formula & space group & functional & density of states within about 0.4 eV of the Fermi level [states/eV per atom] \\
\hline
Sc8Se3 & R-3m & LDA & 1.198 \\